DFT results

Within DFT-LDA, B3-type ZnO with Be at 25% cation-site occupancy (stress-free, one quasi-random Zn36Be12O48 cell) (remark: not checked against measurements) is found to have an energy difference from the wurtzite phase, E − E_wurtzite of 8.2 meV per formula unit. The etch step (*Ge)(*GeH)GeF2 + HCl(g) → (*Ge)GeClF2 + *GeH2 (HCl breaking the Ge-Ge chain bond; once the site has reacted with 1 HF) on Ge(110) with a monolayer of H (one on each outermost Ge atom) (1.36 nm² cell) was studied in r2SCAN+rVV10 (remark: this method missed its lab check on barriers), where its Ea (from the adsorbed state) equals 1.51 eV, its transition-state energy relative to the separated reactants equals 1.22 eV and its reverse activation energy equals 0.91 eV. gaseous SiMe3I⁺ (doublet, cation of: iodotrimethylsilane) was studied in ωB97X-D3(BJ), where its Si(center)–C(ligand) distance equals 1.840 Å, its Si-I internuclear distance equals 2.639 Å, its minimum bond angle θ(C–Si–C) equals 116 °, its largest ∠C–Si–C equals 117 °, its minimum bond angle θ(C–Si–I) equals 97 ° and its largest C–Si–I bond angle equals 103 °. Within r2SCAN meta-GGA, Zn-for-Al substitution at the Σ5 (310)[001] symmetric tilt grain boundary in NiAl of CsCl type (substituting for Al 1.9 Å from the boundary plane, one solute atom per 0.78 nm²) (remark: not checked against measurements) is found to have an energy change on moving the solute from a substitutional site in bulk NiAl to the segregation site of 0.00 eV. Within r2SCAN meta-GGA, amorphous WN with one added In atom (relaxed from the largest voids, mean over sites) (remark: a learned potential made the glass) is found to have an atoms-in-molecules (AIM) charge on In in its relaxed site of 0.77 e, a V_Bader(In) at the energy minimum of 16.3 Å³, a magnetic moment of In at its equilibrium site of 0.0 μB and a separation of the indium atom from its closest neighbor in the relaxed state of 2.26 Å. SiF3N(CH3)2 on Si-terminated NiSi2(111) was studied in r2SCAN+rVV10//rev-vdW-DF2 (remark: the same calculation in rev-vdW-DF2 missed its lab check), where its adsorption energy (negative values indicate binding) equals -0.54 eV and its formation energy with gas-phase CH4, NH3, SiH4, HF and H2 molecules as reference equals -3.19 eV. Within transition-state theory on r2SCAN+rVV10, the reaction Si-H* + MoCl5 → Si-Cl* + MoHCl4 at a full inhibitor layer of butylphosphonic acid (bound by BuPO3H2 + H* → PC4H10O3* + H2; 5.1 per nm²), less one molecule per cell, on Si(100)-(2×1):H with one H per dimer atom (1.18 nm² cell, gas at 10 Pa) (remark: not checked against measurements; a structure isn't fully relaxed; from a constrained structure, not a true saddle; with estimated vibrations) is found to have a log10(ν / s⁻¹) of the reaction out of the adsorbed state at 400 °C of 12.4 and a decadic logarithm of the rate coefficient in s⁻¹ for reaction out of the adsorbed state at 400 °C of -2.7. Within PBEsol + a wind-force scattering model, the exchange of a host Al atom with a neighboring Al vacancy in AuAl (P21/m, no. 11) (2.94 Å jump with fractional vector -0.11, -0.5, 0.36, from the 2e Al site whose nearest neighbor is Au at 2.59 Å to an equivalent one, cell with β = 92°) (remark: the same calculation in r2SCAN missed its lab check) is found to have a wind effective charge–resistivity product K for current along the hop direction (negative if the atom is pushed with the electrons) of -55 micro-ohm cm. the gas-phase reaction GaCl3(thf) → GaCl3 + THF (thf: tetrahydrofuran) was studied in a collision-limit estimate on PBE0-D3(BJ) (remark: not checked against measurements), where its maximum possible log10 k∞ at 200 °C, k∞ in s⁻¹ equals 6.1, its maximum possible log10 k∞ at 300 °C, k∞ in s⁻¹ equals 8.2 and its maximum possible log10 k∞ at 400 °C, k∞ in s⁻¹ equals 9.7. the aqueous cleavage of the Si-N bond of Si(OPO(OH)2)(OH)2-NHSiH3 (a cluster model of nitride in phosphoric acid) by water (3 further explicit waters, in pure water, associative path) was studied in ωB97M-V/C-PCM//B3LYP-D4 (remark: this method missed its lab check; in ωB97M-V/SMD it lies below a neighboring minimum, so is no barrier from that side), where its Gibbs free energy change from the isolated reactants to the second transition state (hydrogen transfer) at 25 °C equals 5.0 kJ/mol. Within rev-vdW-DF2, CH3CH(CH3)CH(CH3)CH3(ads) → CH3CH(CH3)C(CH3)CH3(ads) + H(ads) on the Ru(10-11) surface (remark: not checked against measurements) is found to have a ΔEr (each adsorbed species calculated separately) of -0.10 eV. a free-standing (001) slab of monoclinic (P21/c) Hf0.5Zr0.5O2 with 6 cation layers (Hf and Zr in alternate planes, with 2 × (O added as a peroxide) on each face per 27 Å² cell) was studied in r2SCAN+rVV10 (remark: not checked against measurements), where its mean bond distance from O to its 3 nearest-neighbor cations at the surface where the vacuum level is higher equals 2.06 Å, its mean Bader charge on O atoms coordinated to 3 cations on the higher-vacuum-level face equals -1.28 e, its mean bond distance from O to its 4 nearest-neighbor cations at the surface where the vacuum level is higher equals 2.24 Å, its mean Bader charge on O atoms coordinated to 4 cations on the higher-vacuum-level face equals -1.37 e, its mean bond length of peroxide O bound to 1 cation (at the face with the higher vacuum level) equals 2.02 Å and its mean Bader charge of peroxide O bound to 1 cation (at the face with the higher vacuum level) equals -0.52 e. GaN (space group P63mc) with 1.39% Mg occupancy of the Ga sites (6.1×10²⁰ Mg atoms per cm³) (periodic array of neutral dopants, at the undoped r2SCAN lattice, no spin-orbit coupling) was studied in TASK on r2SCAN geometries (remark: the same calculation in HSE06 missed its lab check), where its upward shift of the absorption onset energy equals 0.168 eV, its hole optical mass equals 1.54 m₀ and its plasma energy Ep without background dielectric screening equals 0.739 eV. Within r2SCAN+rVV10, Ge-doped wurtzite GaN with Ge on 18.8% of cation sites and charge-compensating vacancies on 6.25% of cation sites (stress-free, one quasi-random Ga36Ge9N48 cell, single domain) (remark: this method missed its lab check) is found to have a piezo coefficient d33 of 2.9 pm/V, a piezo coefficient d31 of -1.5 pm/V, a piezo coefficient d15 of -3.4 pm/V and a film piezoelectric modulus d33,f under substrate clamping, along c of 2.20 pm/V. Within r2SCAN meta-GGA, Al-for-Ga substitution with extra H near the interface of a-SiO2 capping a-InGaZnO4 (model 2) (4.1 Å into the amorphous InGaZnO4 from interface 1) (remark: one site in one model; not checked against measurements) is found to have a reaction energy of passivation with H2 as the atomic reservoir, EF at midgap of amorphous InGaZnO4 (negative if exothermic) of -1.46 eV. the gas-phase dissociative electron attachment e⁻ + SiMe2F(NHSiMe3) → SiMe2F + NHSiMe3⁻ was studied in ωB97M-V//ωB97X-D3(BJ) (remark: not checked against measurements), where its 0 K thermochemical threshold energy equals 3.43 eV. Interstitial Cl in zinc-blende InP (F-43m) was studied in DD-RSH-CAM (remark: a lower state may be missing; this method missed its lab check), where its trap level Et − Ev (+/-) equals 1.08 eV and its trap depth Ec − Et (+/-) equals 0.37 eV. Within r2SCAN meta-GGA, 1/3[-12-10](10-10) slip in osmium (P63/mmc, no. 194) is found to have a magnitude of the slip displacement vector of 2.738 Å. gaseous MgCp(SH) (name: (cyclopentadienyl)(sulfanyl)magnesium) was studied in binary-encounter-Bethe (BEB) theory on Hartree-Fock orbitals with an ωB97M-V threshold (remark: not checked against measurements), where its total electron impact ionisation cross-section at 70 eV equals 17.2 Å², its total electron impact ionisation cross-section at 100 eV equals 16.4 Å², its total electron impact ionisation cross-section at 200 eV equals 12.5 Å², its total electron impact ionisation cross-section at 500 eV equals 7.16 Å² and its total electron impact ionisation cross-section at 1000 eV equals 4.30 Å². Within ωB97M-V//ωB97X-D3(BJ), gaseous AlF3(NHMe2) (name: (dimethylamine)trifluoroaluminium) (remark: not checked against measurements; the ion is at best metastable; a dipole-bound anion wouldn't show in this basis) is found to have an EA_ad (anion is a loosely bound fragment complex) of -0.76 eV. the gas-phase dissociation ZnMe2(NHMe2)⁺ → ZnMe2 + HNMe2⁺ was studied in ωB97M-V//ωB97X-D3(BJ) (remark: not checked against measurements), where its dissociation energy (T = 0 K) equals 0.99 eV. Within PBEsol + Boltzmann transport, fcc Cu(100) covered by a random lattice gas of Cu adatoms at 0.5 monolayer coverage (mean of 2 samples, 102 Å² surface cell) (remark: the same calculation in r2SCAN missed its lab check) is found to have a diffuse scattering fraction 1 - p (0 for specular scattering) of 0.503 and a resistivity size-effect coefficient per surface, Δρ × t, thick-film limit of 5.77 μΩ cm nm. Within HSE06 (partly with r2SCAN force constants) + T-matrix and Boltzmann transport, the O vacancy in corundum-type gallium oxide (charge +2, no free-carrier scattering, 1e20 defects/cm³) (remark: the same calculation in r2SCAN missed its lab check on dopants that give free carriers; the defect's scattering is probably a little low; the change in the bonds probably reaches beyond the atoms calculated; a lower structure may have been missed; this charge state may not be the stable one) is found to have a mean phonon-defect scattering rate τ⁻¹ at a frequency of 1.5 THz of 4.5 ns⁻¹, a mean phonon-defect scattering rate τ⁻¹ at a frequency of 2 THz of 16 ns⁻¹, a mean phonon-defect scattering rate τ⁻¹ at a frequency of 3 THz of 81 ns⁻¹, a mean phonon-defect scattering rate τ⁻¹ at a frequency of 4 THz of 84 ns⁻¹, a mean phonon-defect scattering rate τ⁻¹ at a frequency of 6 THz of 68 ns⁻¹ and a mean phonon-defect scattering rate τ⁻¹ at a frequency of 8 THz of 140 ns⁻¹. NbAu2 (P6/mmm, no. 191) (r2SCAN structure) was studied in r2SCAN + spin-orbit coupling + Boltzmann transport with a constant mean free path (remark: the same calculation in r2SCAN missed its lab check; the lattice has imaginary phonons at 295 K in one or more functionals; so anisotropic that a polycrystal's value can lie far from the mean), where its effective carrier density derived from the magnitude of the averaged Hall coefficient at 295 K equals 2.02 ×10²² cm⁻³ and its Hall-effect mobility at 295 K per nm of carrier mean free path equals 1.76 cm2/V·s.